DFT results

- CoRh2Se2 (space group #72): r2SCAN meta-GGA magnetic moment 0.00 μB/atom
- TiTa6Mo5 (space group Cmmm): r2SCAN meta-GGA number of 3d electrons per titanium atom in filled states 2.8, centre of gravity of the occupied Ti 3d states with respect to the Fermi energy -1.38 eV, number of 5d electrons per tantalum atom in filled states 3.9, centre of gravity of the occupied Ta 5d states with respect to the Fermi energy -2.00 eV, number of 4d electrons per molybdenum atom in filled states 5.4, centre of gravity of the occupied Mo 4d states with respect to the Fermi energy -1.98 eV